iron(II) sulphate (100) in #31, 5.9 Å slab
functional: hybrid DFT (HSE06)
remark: not the ground state
valence band maximum below the vacuum level: 7.14 eV

ZnInNO (010) in #26, 17.4 Å slab
functional: TM
valence band maximum below the vacuum level: 5.40 eV